Calculated properties

hexagonal ScTaB4 (scandium tantalum boride) in #191 by r2SCAN => worst-axis ρ_0λ 29.7 ×10⁻¹⁶ Ω m²